Computed values

Within r2SCAN, the Co-Ag compound CoAg5 [P4/mmm, tetragonal] is found to have a computed band gap of 0.00 eV.
MoPt2-type VNi2 (-0.8% (001) biaxial strain) was studied in r2SCAN-L, where its computed band gap equals 0.00 eV.
NaAcPb2Se2S2 [Imm2, orthorhombic] was studied in HSE06, where its computed band gap equals 1.37 eV.
Sm6Zn2CuAl3 [Cmmm] was studied in HSE06, where its computed band gap equals 0.00 eV.
Within HSE06, the W-Ru compound WRu2 [P-1, triclinic] is found to have a computed band gap of 0.00 eV.
Within r2SCAN+D4, Ga3AlPAs3 [P3m1, trigonal] (+1% (0001) biaxial strain) is found to have a computed band gap of 1.17 eV.
the titanium zirconium nickel antimonide Ti2ZrNi4Sb4 [I-42m, tetragonal] ([100]–[001] shear strain: +4.5%) was studied in HSE06, where its computed band gap equals 0.90 eV.
SrNb2Pt2 [I4/mmm] was studied in HISS, where its computed band gap equals 0.00 eV.
titanium monofluoride [R-3m, rhombohedral] (at 6 GPa) was studied in HISS, where its computed band gap equals 0.00 eV.
the W-Pd-Ni compound WPdNi4 [F-43m, cubic] was studied in HSE06, where its computed band gap equals 0.00 eV.
Within HSE06, the strontium ruthenium aluminum oxide Sr2RuAlO6 [Fm-3m, cubic] (+0.5% (001) biaxial strain) (remark: not the ground state) is found to have a computed band gap of 1.81 eV.
Within HSE06, the hafnium tin zirconium phosphide HfSn3Zr4P2 [Fmmm, orthorhombic] is found to have a computed band gap of 0.00 eV.
the calcium strontium fluoride CaSrF2 [R-3m, rhombohedral] was studied in HSE06, where its computed band gap equals 0.00 eV.
Within MS1, In3GaSbAs3 [R3m, rhombohedral] is found to have a computed band gap of 0.00 eV.
Within LDA, the Ba-Au-Ga compound BaAu2Ga2 [I4/mmm, tetragonal] (ε = +2.25% along [001], all other strain components zero) is found to have a computed band gap of 0.00 eV.
Within OFR2, the Nb-Co-Ga compound NbCoGa2 [P4/mmm, tetragonal] (in the unit cell of VCoGa2) is found to have a computed band gap of 0.00 eV.
SnSi3CGe3 [P3m1, trigonal] was studied in sX-LDA, where its computed band gap equals 0.00 eV.
Within evGW0@r2SCAN, Ga4SnAs2Se [I-42m, tetragonal] is found to have a computed band gap of 1.02 eV.
C4F12P2 [P-1, triclinic] (at 1 GPa) was studied in HSE06+D3(BJ), where its computed band gap equals 5.10 eV.
the Y-Ni-Cu compound YNi3Cu2 [P6/mmm, hexagonal] (+0.75% (0001) biaxial strain) was studied in PBEsol, where its computed band gap equals 0.00 eV.
the scandium aluminum nitride Sc5AlN6 [P-3m1, trigonal] was studied in LAK, where its computed band gap equals 0.71 eV.
Within TASK, the magnesium cadmium zinc selenide Mg2CdZnSe4 [P-4m2, tetragonal] (-2% (110) biaxial strain) is found to have a computed band gap of 3.29 eV.
Within r2SCAN+rVV10, the strontium manganese oxide Sr2MnO3 [Immm, orthorhombic] (uniaxial strain ∥ [010]: +1%) is found to have a computed band gap of 0.00 eV.
Within DSH, W5S6Se4 [Cm] is found to have a computed band gap of 1.56 eV.